DFT results

(0001) V2Mo2Al3 surface (space group No. 166), d_slab = 6.1 Å | AM05 (remark: doubtful: it includes the strain energy of another functional's geometry) | surface energy: 2.38 J m-2